When a neutral germanium interstitial in triclinic La6Ge2AsTe3 (P-1, No. 2) (36-atom cell, from the pure elements) is calculated with DFT-HSE06 (remark: doubtful: it includes the strain energy of another functional's geometry), the ΔE_f is 1.7 eV. When the neutral gallium vacancy in tetragonal intermetallic LaIr2Ga2 (I4/mmm, No. 139) (25-atom cell, from the pure elements) is calculated with r²SCAN+SOC (remark: doubtful: it includes the strain energy of another functional's geometry), the ΔE_f is 3.0 eV. When neutral antisite calcium on the yttrium sublattice in tetragonal intermetallic SrCa2YPt (P4/mmm, No. 123) (30-atom cell) is calculated with DFT-HSE06, the N(E) within ~0.4 eV of E_F is 0.643 states/eV per atom. We ran DFT-HSE06 on a (100)-oriented surface of tetragonal intermetallic Zr4IrGa (I422, No. 97) (9.9 Å film) and found that its vacuum work function is 3.3 eV. We ran DFT-r2SCAN on a (010)-oriented surface of orthorhombic rubidium sodium arsenide RbNa5As2 (Immm, No. 71) (8.9 Å film) and found that its CBM depth below vacuum is 2.1 eV. We ran DFT-r2SCAN on the neutral lanthanum vacancy in tetragonal intermetallic MgLa2Pd2 (P4/mbm, No. 127) (30-atom cell) and found that its average outward relaxation of the first-neighbor shell around the defect is -0.028 Å and its maximum host-atom displacement is 0.160 Å. When monoclinic PbGe2F6 (C2/m, No. 12) is calculated with r²SCAN+rVV10, the CBM effective mass is 0.76 m0. We ran r²SCAN+D3(BJ) on monoclinic TaSe2H (Cm, No. 8) and found that its shear modulus (VRH average) is 34.84 GPa, its polycrystalline Young's modulus (Hill) is 86.16 GPa, its elastic constant C11 is 213.2 GPa, its elastic constant C12 is 60.56 GPa, its elastic constant C13 is 9.88 GPa and its elastic constant C33 is 46.95 GPa.